Computed values

formula  functional  remark  result
amorphous Al56Y25Hf13Ta6 oxide  r²SCAN  a learned potential made the glass  static relative permittivity 13.8
amorphous Ge33Te35Se32  r2SCAN with HSE06's shift  a learned potential made the glass; this method failed a lab check: Tauc gap, between like materials  computed Tauc-plot optical bandgap 0.793 eV
amorphous 52.3ZnO·34.1SiO2·13.6Ga2O3  r²SCAN  a learned potential made the glass  static relative permittivity 9.05
a-Ge12Sb54Te34  r2SCAN+rVV10  a learned potential made the glass  density ρ 5.976 g/cm³; Young's modulus E 26.9 GPa; mean coordination number ⟨r⟩ 2.94; bond length (mean) 2.847 angstrom; formation energy E_f 0.0782 eV per atom